First-principles data

We ran SevenNet-l3i5 (machine-learned potential) on SrAu2 in Fd-3m and found that its minimum optical phonon frequency ω_min at the Γ point (imaginary modes negative) is 33.51 cm-1.